With LDA, we obtain for a 2D form of 2H-MoTe$_{2}$ (#194) (1 layer) an energy of cleavage of 0.25 J/m².